Within RPBE//rev-vdW-DF2, PO_ads → O_ads + P_ads on Al₃Ti(110), Al-terminated (remark: not checked against measurements) is found to have a reaction energy relative to isolated adsorbed species, without coadsorbate interactions of -1.64 eV.

Within optB88-vdW//rev-vdW-DF2, the reaction SiH2N(CH3)2* → N(CH3)2* + SiH2* on W(110) (remark: not checked against measurements) is found to have a reaction energy relative to isolated adsorbed species, without coadsorbate interactions of -0.25 eV.

the bond scission of adsorbed CH₃C(CH₂)(CH₃)NH₂ that gives CH₃C(CH)(CH₃)NH₂* and H* on iridium (111) was studied in r2SCAN+rVV10//rev-vdW-DF2 (remark: not checked against measurements), where its reaction energy relative to isolated adsorbed species, without coadsorbate interactions equals -0.32 eV.

The reaction [C2H3O2]* + Ru(PhEt)(Et-chd) → [C2H3O2]Ru(PhEt)* + Et-chd (Ru(PhEt)(Et-chd) = (1-ethyl-1,4-cyclohexadiene)(ethylbenzene)ruthenium) at a full inhibitor layer of acetic acid (bound by AcOH → C2H3O2* + ½ H2; 7.6 per nm²), less one molecule per cell, on clean Ru(0001) surface (1.57 nm² cell) was studied in r2SCAN+rVV10 (remark: not checked against measurements), where its net reaction energy with reactants and products at infinite separation equals 2.00 eV.

the reaction Sc(Cp)* → Sc* + (Cp)* on Al/Sc-terminated Al3Sc(111) was studied in RPBE//rev-vdW-DF2 (remark: this method puts whole depositions too far uphill), where its reaction energy relative to isolated adsorbed species, without coadsorbate interactions equals 1.56 eV.

The reaction [C2H3O2]* + Ru(tmm)(CO)3 → [C2H3O2]Ru(tmm)(CO)2* + CO (Ru(tmm)(CO)3 = tricarbonyl(trimethylenemethane)ruthenium) at a full inhibitor layer of acetic acid (bound by AcOH + OH* → C2H3O2* + H2O; 3.4 per nm²), less one molecule per cell, on a-SiO₂ with a surface OH coverage of 4.1 per nm² (1.45 nm² cell) was studied in HSE06-D3(BJ)//r2SCAN+rVV10 (remark: not checked against measurements; one patch of a glass that a learned potential made; the slab has a lower form), where its adsorbed-product state energy with respect to the isolated reactants equals 0.75 eV and its net reaction energy with reactants and products at infinite separation equals 0.95 eV.

Within rev-vdW-DF2, the reaction CF3CO* → CF3* + CO* on Rh(111) precovered with 4.0 N per nm² (1.01 nm² cell) (remark: not checked against measurements) is found to have a reaction energy relative to isolated adsorbed species, without coadsorbate interactions of -0.79 eV.

the reaction cyclo[CH2CH2CHCHCH]* → CpH* + H* on Mo(111) was studied in RPBE//rev-vdW-DF2 (remark: not checked against measurements), where its reaction energy relative to isolated adsorbed species, without coadsorbate interactions equals -0.27 eV.

Within RPBE//rev-vdW-DF2, the Al(C₂H₅)₃Cl* + Ti(CH₃)Cl₂* ⟶ Al(C₂H₅)₂Cl* + Ti(C₂H₅)(CH₃)Cl₂* step at the Al-terminated γ-TiAl (110) slab (remark: this method puts whole depositions too far uphill; may include the slab's own magnetism) is found to have a reaction energy relative to isolated adsorbed species, without coadsorbate interactions of -0.31 eV.

SiHCl₂* → SiHCl* + Cl* on the Si-terminated Mo₃Si(110) surface was studied in rev-vdW-DF2 (remark: not checked against measurements), where its reaction energy relative to isolated adsorbed species, without coadsorbate interactions equals -0.02 eV.

SiCl₂I₂* → SiCl₂I* + I* on C49 TiSi₂(021) (Si-terminated, a < c < b setting) was studied in RPBE//rev-vdW-DF2 (remark: not checked against measurements; the surface itself rearranges; a bond is so stretched that an adsorbate may be little more than its pieces), where its reaction energy relative to isolated adsorbed species, without coadsorbate interactions equals -0.77 eV.

The reaction H(g) + H* → H2(g) (abstraction by a radical) at a surface Si atom on H-covered Si(001)-2×1, strained by −1.5% in its plane (2.29 nm² cell) was studied in ωB97M-V//r2SCAN+rVV10 with a CCSD(T) cluster correction (remark: not checked against measurements), where its net reaction energy including product desorption, from separated reactants to separated products equals -1.03 eV, its reaction energy excluding product desorption (separated reactants to adsorbed products) equals -1.07 eV and its desorption energy of the gaseous product equals 0.03 eV.